DFT results

DFT-r2SCAN gives a neutral Ru-on-Fe antisite (site 1 of 3) in Sr4RuFe3O12 (P4/mmm) (40-atom cell) a DOS spin polarization near EF of 39.63 % and a maximum atom-resolved spin moment of 3.837 μB.
MS0 predicts that a (100) film of TiCo2Al (film thickness ~9 Å, plane indexed on the ordered lattice, Ga replacing the outermost Al atoms) (remark: doubtful) has a DOS spin polarization near EF of -15.29 % and a maximum atom-resolved spin moment of 1.349 μB.
r2SCAN+rVV10 gives an iron-for-nickel substitution (Fe_Ni) in LaNiO3 (R-3c) (1 out of 8) a DOS spin polarization near EF of 89.01 %, a net magnetic moment of the simulation cell (spin only) of 12 μB and a maximum atom-resolved spin moment of 3.325 μB.
DFT-HSE06 gives a (110) slab of Co3PdNi2 (P4/mmm) (t_film = 5.3 Å) a DOS spin polarization near EF of -7.75 %.